According to LAK on r2SCAN geometries, an O atom (bonded to 1 In, 1 Ga and 2 Zn; 2.47 Å from the defect) at an O vacancy holding one H (charge +1; as H on metal; the missing O was bonded to 2 Ga and 2 Zn; nearest metals Ga at 1.8 Å, Ga at 1.9 Å, Zn at 2.5 Å, Zn at 2.7 Å and Zn at 3.3 Å) in amorphous In-Ga-Zn oxide (In:Ga:Zn = 1:1:4) (remark: such values missed their lab check; a learned potential made the glass; includes a lasting rearrangement of the glass) has a quadrupole coupling C_Q of ¹⁷O of -2.47 MHz. At the r2SCAN level, an O atom (bonded to 1 Ga and 2 Zn; 3.57 Å from the defect) at an O vacancy holding one H (charge -1; as H on metal; the missing O was bonded to 2 In and 1 Ga; nearest metals In at 1.6 Å, Ga at 2.4 Å, In at 2.4 Å, Ga at 2.8 Å and Zn at 3.1 Å) in amorphous multicomponent oxide with In, Ga and Zn cations in a mole ratio of 2:3:1 (remark: such values missed their lab check; a learned potential made the glass; metals trap two of the electrons, and in HSE06 such forms are almost never as stable as charge +1) shows a quadrupole coupling C_Q of ¹⁷O of 4.67 MHz and a field-gradient asymmetry η of 0.57. According to HSE06 on r2SCAN geometries, an O atom (bonded to 3 Ga and 1 Zn; to 3 Ga without the defect; 2.61 Å from the defect) at interstitial H (charge -1; as a hydroxyl; nearest metals Ga at 2.4 Å, Zn at 2.7 Å, Ga at 2.8 Å, Ga at 3.0 Å and Ga at 3.0 Å) in a-Ga-Zn-O (cation ratio Ga:Zn = 2:1) (remark: such values missed their lab check; a learned potential made the glass; metals trap two of the electrons) has a quadrupole coupling C_Q of ¹⁷O of 1.19 MHz. At the LAK on r2SCAN geometries level, an O atom (bonded to 2 Ga and 1 Zn; 3.19 Å from the defect) at an O vacancy (charge +2; the missing O was bonded to 1 In and 2 Ga; nearest metals Ga at 2.1 Å, Ga at 2.3 Å, In at 3.2 Å, In at 3.4 Å and Ga at 3.5 Å) in amorphous multicomponent oxide with In, Ga and Zn cations in a mole ratio of 1:2:1 (remark: such values missed their lab check; a learned potential made the glass; the structure isn't a minimum in HSE06; includes a lasting rearrangement of the glass) shows a quadrupole coupling C_Q of ¹⁷O of 5.74 MHz. At the LAK on r2SCAN geometries level, an O atom (bonded to 4 In; 3.81 Å from the defect) (the lower in coupling of 2 such) at an O vacancy holding one H (charge -1; as H on metal; the missing O was bonded to 1 In and 2 Ga; nearest metals Ga at 1.6 Å, In at 1.7 Å, Ga at 2.1 Å, In at 3.5 Å and In at 3.6 Å) in amorphous multicomponent oxide with In, Ga and Zn cations in a mole ratio of 4:1:1 (remark: such values missed their lab check; a learned potential made the glass; it may ionize in a larger cell; metals trap two of the electrons, and in HSE06 such forms are almost never as stable as charge +1) shows a quadrupole coupling C_Q of ¹⁷O of -1.76 MHz. At the HSE06 on r2SCAN geometries level, an O atom (bonded to 1 In and 3 Zn; 3.33 Å from the defect) at an O vacancy (charge 0; the missing O was bonded to 2 Ga and 1 Zn; nearest metals Ga at 1.3 Å, Zn at 1.9 Å, Ga at 2.7 Å, Zn at 2.8 Å and In at 3.4 Å) in amorphous In-Ga-Zn oxide (In:Ga:Zn = 2:1:2) (remark: such values missed their lab check; a learned potential made the glass; includes a lasting rearrangement of the glass) shows a quadrupole coupling C_Q of ¹⁷O of 2.10 MHz. According to HSE06 on r2SCAN geometries, an O atom (bonded to 1 In and 3 Zn; 3.91 Å from the defect) at interstitial H (charge +1; as a hydroxyl; nearest metals Zn at 2.4 Å, Zn at 2.6 Å, Zn at 2.6 Å, Zn at 2.8 Å and Zn at 2.9 Å) in a-In-Zn-O (cation ratio In:Zn = 1:5) (remark: such values missed their lab check; a learned potential made the glass; includes a lasting rearrangement of the glass) has a quadrupole coupling C_Q of ¹⁷O of -2.14 MHz. At the r2SCAN level, an O atom (bonded to 2 In and 2 Zn; 3.19 Å from the defect) at an O vacancy holding one H (charge +1; as H on metal; the missing O was bonded to 1 In and 3 Zn; nearest metals Zn at 2.0 Å, In at 2.2 Å, Zn at 2.3 Å, In at 3.0 Å and Zn at 3.1 Å) in a-In-Zn-O (cation ratio In:Zn = 1:1) (remark: such values missed their lab check; a learned potential made the glass; includes a lasting rearrangement of the glass) shows a quadrupole coupling C_Q of ¹⁷O of 2.28 MHz and a field-gradient asymmetry η of 0.29.